HSE06 predicts that the (11-20) surface of Hf4AuSnN2 (space group P-6m2) (8.1 Å film) (remark: doubtful: it includes the strain energy of another functional's geometry) has a surface energy γ of 1.75 J/m^2. SG4 gives a (112̄0) slab of TlCdInBr₆ (space group P312, trigonal) (14.0 Å thin film) (remark: doubtful: it includes the strain energy of another functional's geometry) a surface energy γ of 0.08 J/m^2. HSE06 predicts that a (010) slab of ordered Ga₀.₆Al₀.₄P₀.₈Sb₀.₂ (space group Imm2, orthorhombic) (4.0 Å thin film) (remark: doubtful: it includes the strain energy of another functional's geometry) has a surface energy γ of 0.62 J/m^2. PBEsol gives the (010) surface of Cs2AgCuO4 (space group Amm2) (10.4 Å film) a surface energy γ of 0.17 J/m^2. r2SCAN gives a (010) slab of Zr₂ZnAl (space group Amm2, orthorhombic) (10.1 Å thin film) a surface energy γ of 1.81 J/m^2. MACE-MPA-0 (machine-learned potential) gives a (001) slab of HfPd₂Au₆ (space group C2/m, monoclinic) (12.3 Å thin film) a surface energy γ of 0.87 J/m^2. HSEsol gives a (101̄0) slab of EuHgPb (space group P6₃mc, hexagonal) (4.3 Å thin film) (remark: doubtful: it includes the strain energy of another functional's geometry) a surface energy γ of 0.84 J/m^2. optPBE-vdW predicts that the (101) surface of IrNi4 (space group I4/m) (9.0 Å film) (remark: doubtful: it includes the strain energy of another functional's geometry) has a surface energy γ of 2.41 J/m^2. SevenNet-0 (machine-learned potential) predicts that a (101) slab of Y₂CoAl₄Ge₂ (space group I4/mmm, tetragonal) (8.0 Å thin film) has a surface energy γ of 1.09 J/m^2. r2SCAN predicts that the (10-10) surface of Ca3PdIn3Ge2 (space group P-62m) (6.3 Å film) has a surface energy γ of 1.02 J/m^2. r2SCAN predicts that the (010) surface of SrCa4O5 (space group C2/m) (5.1 Å film) has a surface energy γ of 1.72 J/m^2. LDA gives a (110) slab of FeCo₄Ni₈ (space group C2/m, monoclinic) (9.5 Å thin film) (remark: doubtful: it includes the strain energy of another functional's geometry) a surface energy γ of 3.48 J/m^2. HSE06 gives a (101) slab of Sc₄ZrRu₅ (space group P4/mmm, tetragonal) (12.5 Å thin film) (remark: doubtful: it includes the strain energy of another functional's geometry) a surface energy γ of 2.41 J/m^2. HISS predicts that a (010) slab of pucherite (BiVO₄) (17.8 Å thin film) (remark: doubtful: it includes the strain energy of another functional's geometry) has a surface energy γ of 0.24 J/m^2. HSE06 predicts that a (110) slab of BaYIn₂ (space group P4/mmm, tetragonal) (11.0 Å thin film) (remark: doubtful: it includes the strain energy of another functional's geometry) has a surface energy γ of 0.61 J/m^2. PET-OMat-S (machine-learned potential) predicts that the (110) surface of CoNiSi (space group Pnma) (8.8 Å film) has a surface energy γ of 2.31 J/m^2. r2SCAN predicts that a (001) slab of Ir₂Si (space group Pnma, orthorhombic) (15.3 Å thin film) has a surface energy γ of 2.16 J/m^2. MS-PBEl predicts that the (11-20) surface of PtAuAg2 (space group P-6m2) (8.4 Å film) (remark: doubtful: it includes the strain energy of another functional's geometry) has a surface energy γ of 1.24 J/m^2. r²SCAN+SOC predicts that a (110) slab of WRu₂Ga (space group P4/mmm, tetragonal) (4.2 Å thin film) has a surface energy γ of 2.32 J/m^2. EAM (force field) predicts that a (101) slab of CoAg₂Cu₂ (space group I4/mmm, tetragonal) (8.1 Å thin film) has a surface energy γ of 1.47 J/m^2. r2SCAN predicts that the (010) surface of Zr2Co2Al (space group Immm) (13.0 Å film) has a surface energy γ of 2.19 J/m^2. r2SCAN gives a (110) slab of Hf₅Co₄Zn (space group P4/mmm, tetragonal) (4.4 Å thin film) (remark: doubtful) a surface energy γ of 2.00 J/m^2. HSE06 predicts that a (010) slab of ordered In₀.₂Ga₀.₄Al₀.₄Sb (space group Cm, monoclinic) (6.6 Å thin film) has a surface energy γ of 0.56 J/m^2. HSE06 gives a (010) slab of Ni₃Cu₂Ga (space group Cmmm, orthorhombic) (10.9 Å thin film) (remark: doubtful: it includes the strain energy of another functional's geometry) a surface energy γ of 1.83 J/m^2.